First-principles data

F on O's site in NaNO in P21/c (site 4e at 0.03 0.15 0.86) was studied in r2SCAN with HSE06 band edges, where its unpaired-spin count for q = +1 equals 0.00, its unpaired-spin count for q = 0 equals 1 and its unpaired-spin count for q = -1 equals 0.00.
Within r2SCAN+rVV10 with HSE06 band edges, substitutional sulfur on the oxygen site (S_O) in O3 Se1 Sr1 in P2_1/c, No. 14 (4e (0.35, -0.06, 0.77)) (remark: further charges may be stable) is found to have an unpaired-spin count for q = +4 of 0.00, an unpaired-spin count for q = +1 of 1 and an unpaired-spin count for q = 0 of 0.00.
Within r2SCAN with HSE06 band edges, an oxygen interstitial (O_i) in O12 Se1 Y6 in R-3, No. 148 is found to have an unpaired-spin count for q = +1 of 1, an unpaired-spin count for q = 0 of 0.00 and an unpaired-spin count for q = -2 of 0.00.
Substitutional zirconium on the lutetium site (Zr_Lu) in Ba3 Lu4 O9 in R32, No. 155 (Wyckoff position 6c at (0, 0, 0.28)) was studied in r2SCAN with HSE06 band edges (remark: The perfect crystal gains by a distortion that a defect or a carrier set off in another calculation, so it is probably unstable at 0 K, and these numbers are for the undistorted form), where its unpaired-spin count for q = +1 equals 0.00 and its unpaired-spin count for q = 0 equals 1.
Within r2SCAN+rVV10 with HSE06 band edges, antisite germanium on the antimony sublattice (Ge_Sb) in Ba2 Ge1 S10 Sb4 in P4_2/mbc, No. 135 (Wyckoff position 8h (0.13, 0.41, 0)) is found to have an unpaired-spin count for q = +1 of 0.00, an unpaired-spin count for q = 0 of 1 and an unpaired-spin count for q = -1 of 0.00.
Substitutional nitrogen on the oxygen site (N_O) in wollastonite-1A (CaSiO3) (2i position, fractional coordinates 0.27, 0.32, 0.28) was studied in r2SCAN with HSE06 band edges, where its unpaired-spin count for q = +2 equals 1, its unpaired-spin count for q = 0 equals 1 and its unpaired-spin count for q = -1 equals 0.00.
Within r2SCAN with HSE06 band edges, interstitial O in Ba2CaPd3O6 in Fmmm (remark: further charges may be stable) is found to have an unpaired-spin count for q = 0 of 2, an unpaired-spin count for q = -1 of 1 and an unpaired-spin count for q = -2 of 0.00.
Within r2SCAN with HSE06 band edges, interstitial copper (Cu_i) in Nb2 O14 S3 in Pna2_1, No. 33 (remark: further charges may be stable) is found to have an unpaired-spin count for q = +3 of 0.00, an unpaired-spin count for q = +2 of 1, an unpaired-spin count for q = +1 of 0.00 and an unpaired-spin count for q = 0 of 1.
Within r2SCAN+rVV10 with HSE06 band edges, antisite gallium on the zinc sublattice (Ga_Zn) in Ga1 La3 Se7 Zn1 in P6_3, No. 173 is found to have an unpaired-spin count for q = +1 of 0.00, an unpaired-spin count for q = 0 of 1 and an unpaired-spin count for q = -1 of 0.00.
Within r2SCAN with HSE06 band edges, N on O's site in BaPr2Sc2O7 in P42/mnm (site 8j at 0.31 0.31 0.29) (remark: further charges may be stable) is found to have an unpaired-spin count for q = +3 of 2, an unpaired-spin count for q = +2 of 1, an unpaired-spin count for q = +1 of 0.00, an unpaired-spin count for q = 0 of 1 and an unpaired-spin count for q = -1 of 0.00.
Within r2SCAN with HSE06 band edges, substitutional manganese on the copper site (Mn_Cu) in Cu1 Ga1 Hg2 S4 in I-4, No. 82 (remark: further charges may be stable) is found to have an unpaired-spin count for q = +1 of 5.
Within r2SCAN with HSE06 band edges, antisite cadmium on the vanadium sublattice (Cd_V) in brannerite-type CdV2O6 is found to have an unpaired-spin count for q = +1 of 0.00, an unpaired-spin count for q = 0 of 1, an unpaired-spin count for q = -1 of 0.00 and an unpaired-spin count for q = -3 of 0.00.